First-principles data

HSE06 on r²SCAN geometries run on a-Ga-Zn-O (cation ratio Ga:Zn = 1:1), O atom (bonded to 2 Ga and 1 Zn; 3.81 Å from the defect) at interstitial H (charge +1; as a hydroxyl; nearest metals Ga at 2.4 Å, Ga at 2.4 Å, Ga at 2.9 Å, Ga at 3.1 Å and Ga at 3.7 Å) (remark: such values missed their lab check; a learned potential made the glass) finished: ¹⁷O quadrupolar coupling constant C_Q = 6.73 MHz
CCSD(T)//PBE0-D3(BJ) run on the gas-phase reaction GaCl2(NHtBu) → GaCl2(NH2) + Me2C=CH2 (remark: not checked against measurements) finished: heat of reaction at 298 K (ΔH, negative if exothermic) = 65.2 kJ mol⁻¹
r2SCAN run on wurtzite-structure GaN containing 4.17 at.% lithium and 8.33 at.% silicon relative to total cations, zero pressure, one Ga42Si4Li2N48 SQS (remark: not checked against measurements) finished: lattice constant a = 3.165 Å, unit-cell parameter c = 5.145 Å
r²SCAN+rVV10 run on AlCl3 on an isolated monolayer of MoS2, molecularly adsorbed at 0.72 per nm² finished: closest bonding distance of adsorbate Al to surface S = 2.52 Å, largest adsorption-induced change in Al-Cl bond length = 0.031 Å